compound & space group & system & expt. & method & remark & γ_surf [J/m²] \\
\hline
HgZn3S4 & Pmn21 & (010) surface & - & r2SCAN & - & 0.4 \\
SrI2(110) & #225 & - & - & r2SCAN & - & 0.2 \\
WFe3P2(021) & #31 & - & - & r2SCAN & - & 2.2 \\
MnFe3(331) & #225 & - & - & r2SCAN & - & 2.2 \\
BaGeSb2(101) & #122 & - & - & r2SCAN & - & 0.4 \\
Ru2SeS3 & R-3 & (11-20) surface & - & r²SCAN+rVV10 & may be polar & 1.8 \\
TiO2(100) & #15 & - & TiO2 (rutile, P42/mnm): mean surface energy 2.2 J/m² (calorimetry) & r2SCAN & - & 0.6 \\
Y4Mn3Al5(10-11) & #187 & - & - & r2SCAN & - & 1.5 \\
VGe(110) & #198 & - & - & r2SCAN & - & 1.7 \\
NbMnSi & Pnma & (111) surface & - & r2SCAN & - & 2.5 \\
CrPt(001) & #123 & - & - & PBEsol & - & 1.8 \\
Th3Fe14Be(11-21) & #189 & - & - & r2SCAN & - & 2.0 \\
ThWN3 & Pnma & (101) surface & - & r2SCAN & - & 1.8 \\
Zr2TaTc2C3 & I4/mmm & (112) surface & - & r2SCAN & - & 2.2 \\
Ca2SnS4 & Cmcm & (010) surface & - & r²SCAN+rVV10 & perhaps lowered by a distortion & 0.5 \\
Ta2OsSi(110) & #86 & - & - & r2SCAN & - & 2.4 \\